{"formula": "orthorhombic InCuSe (indium copper selenide)", "sg": "Cmme", "xc": "SevenNet-l3i5 (machine-learned potential)", "ΔE_f [eV/atom]": 0.0}
{"formula": "tetragonal Pb₂CoZnO₄ (lead cobalt zinc oxide)", "sg": "P4/mmm", "xc": "PBEsol", "ΔE_f [eV/atom]": -0.9}
{"formula": "cubic KBiNb₂O₆ (potassium bismuth niobium oxide)", "sg": "Fm3̄m", "xc": "r²SCAN", "ΔE_f [eV/atom]": -2.3}
{"formula": "rhombohedral BiAlO₃ (bismuth aluminum oxide)", "sg": "R3", "xc": "PBE", "ΔE_f [eV/atom]": -1.9}
{"formula": "trigonal Ge₂SbAsTe₅", "sg": "P3m1", "xc": "LDA", "remark": "doubtful: it includes the strain energy of another functional's geometry", "ΔE_f [eV/atom]": -0.1}
{"formula": "orthorhombic In₃Al₂N₂Sb₃", "sg": "Imm2", "xc": "PET-OMat-S (machine-learned potential)", "ΔE_f [eV/atom]": 0.1}
{"formula": "hexagonal Mg-Ga compound MgGa₅", "sg": "P6̄m2", "xc": "PBEsol", "ΔE_f [eV/atom]": 0.0}
{"formula": "hexagonal Ta-Sn compound Ta₃Sn", "sg": "P6₃/mmc", "xc": "PBEsol", "ΔE_f [eV/atom]": 0.0}
{"formula": "SrTi2ZrO6", "sg": "R32", "xc": "SevenNet-l3i5 (machine-learned potential)", "ΔE_f [eV/atom]": -2.9}
{"formula": "hexagonal CaBe₃O₄ (calcium beryllium oxide)", "sg": "P6̄2c", "xc": "PBEsol", "ΔE_f [eV/atom]": -2.8}
{"formula": "orthorhombic AlB₃N₃As", "sg": "Pmm2", "xc": "r²SCAN+D3(BJ)", "ΔE_f [eV/atom]": -0.4}
{"formula": "tetragonal Fe-Pt-Pd compound Fe₂Pt₃Pd₃", "sg": "P4mm", "xc": "PET-OMat-S (machine-learned potential)", "ΔE_f [eV/atom]": -0.2}
{"formula": "MgCdCl4", "case": "sheet", "xc": "PBE", "ΔE_f [eV/atom]": -1.5}
{"formula": "trigonal TiSiC₂", "sg": "P3m1", "xc": "PW91", "remark": "doubtful: it includes the strain energy of another functional's geometry", "ΔE_f [eV/atom]": -0.2}
{"formula": "La2AuAgSb4", "sg": "P-4m2", "xc": "revPBE", "ΔE_f [eV/atom]": -0.7}
{"formula": "monoclinic zirconium silicate", "sg": "P2₁", "xc": "MACE-MPA-0 (machine-learned potential)", "ΔE_f [eV/atom]": -3.1, "experiment": "ZrSiO4 (α, I41/amd): formation enthalpy = -2031.2 kJ/mol (298 K)"}